First-principles data

Task: estimate the r2SCAN+U result for Cr2Li3O5 in P-1.
Answer: energy of formation -2.30 eV/atom